Ir_4 on clean α-Al2O3(0001), most stable three-dimensional or standing geometry
functional: r2SCAN+rVV10
minimum Ir–Ir distance within the cluster: 2.34 Å
nearest-neighbor distance to a surface O atom: 2.09 Å
sum of the Bader charges of the cluster atoms: -0.41 e
Hirshfeld-partitioned net spin moment on the supported cluster: 2.0 μB
binding energy of the cluster to the surface, relative to the free cluster in the same frozen geometry (positive if bound): 5.80 eV

β-Si3N4 (0001) slab with 6.0 surface NH2 and 6.0 surface NH per square nanometer, etch step (*N)2SiF2 + H(g) → (*N)SiF2• + *NH (H• breaking the Si-N back bond, from the N side; once the site has reacted with 1 HF; the site also has a dative bond to *NH2), simulation cell with a 1.50 nm² cross-section parallel to the surface
functional: r2SCAN+rVV10
remark: this method missed its lab check on barriers; semilocal DFT tends to lower or remove radicals' barriers
Ea from the adsorbed state: 0.49 eV
TS energy relative to separated reactants: 0.41 eV
effective activation energy Ea,eff (largest uphill climb from any state to a later one): 0.49 eV

bare TiN(100) surface, Mo(C6H6)2 adsorbed on a full inhibitor layer of bis(dimethylamino)dimethylsilane (bound by SiMe2(NMe2)2 → SiC4H12N* + C2H6N*; 1.1 per nm²), cell footprint 1.78 nm²
functional: rev-vdW-DF2//r2SCAN+rVV10
remark: not checked against measurements; a structure isn't fully relaxed; its electronic state is in doubt
molecular ΔE_ads (negative for binding): -0.60 eV

cobalt at the coincidence interface joining Ru(0001) to a graphene bilayer, one solute in every 0.82 nm², 13:16 surface cells coincident, 13.9° twist, graphene lattice strained by -1% and -1%
functional: r2SCAN+rVV10
remark: not checked against measurements; an idealized interface, with no sites tried inside the graphene
free-surface segregation energy from a substitutional site in bulk Ru (negative if bound) (solute on the graphene fracture surface): 3.43 eV

gas-phase reaction Ta(NEt)(OiPr)3 → Ta(NEt)(OH)(OiPr)2 + propene
functional: r2SCAN-D4//PBE0-D3(BJ)
remark: not checked against measurements
Δ‡H at 298 K (one step): 230.5 kJ/mol

Al3Sc [Pm-3m], Ag on Sc's site
functional: DFT (r2SCAN)
remark: not checked against measurements
solution energy of Ag relative to bulk Ag and bulk Sc: 3.02 eV

amorphous indium gallium zinc oxide with an atomic ratio of In:Ga:Zn = 4:2:3, In atom (bonded to 6 O; to 5 O without the defect; 3.93 Å from the defect) at interstitial H (charge -1; as H on metal; nearest metals In at 1.9 Å, Ga at 2.0 Å, Ga at 2.1 Å, Ga at 2.8 Å and Zn at 3.4 Å)
functional: DFT (r2SCAN)
remark: not checked against measurements; a learned potential made the glass; usually not the lowest form at this charge; without the cell's charged background, about 0.2 eV higher per unit of positive charge; with the core hole its sign may differ
initial-state In 1s core-level binding energy shift relative to the In average in the defect-free film: 0.38 eV
initial-state In 1s core-level shift (CLS) from the same atom's binding energy in the pristine structure: 0.01 eV

S segregant at the Ta-terminated Ir(111)/WC-type TaN(0001) coincidence interface, lowest-energy site, one solute atom per 1.02 nm², 16:13 surface unit cell match, twist angle 13.9°, TaN strain 2.7% and 2.7%
functional: DFT (r2SCAN)
remark: an idealized interface, with no sites tried inside the TaN
distance between the sulfur solute and its closest iridium neighbor: 2.21 Å
distance between the sulfur solute and its closest tantalum neighbor: 2.32 Å
Bader charge on the S solute atom: -0.69 e
site volume of the S solute from Voronoi tessellation: 15.0 Å^3